Calculated properties

Task: estimate the SCAN result for rock-salt VC.
Answer: formation energy from the elements -0.52 eV atom⁻¹
In the lab, it shows a formation enthalpy of -100.9 kJ/mol (298 K).

Task: estimate the DFT-r2SCAN result for CrPtTe4 (P2/m) (2 GPa).
Answer: DOS within ~0.2 eV of E_F 0.322 states/eV per atom, spin polarization ratio near the Fermi energy 5.46 % and maximum spin magnetic moment on a single atom 3.052 μ_B

Q: What does PBE+U give for Li2CoO2F (P-3m1)?
A: The formation energy from the elements is -2.25 eV atom⁻¹.

Task: estimate the PET-OMat-S (machine-learned potential) result for Mg4CePtAg2 (R-3m) (-1.5% uniaxial strain along [11-20]).
Answer: ΔE vs. the undeformed cell 0.775 meV/atom and uniaxial stress (+ tensile, − compressive) -0.720 GPa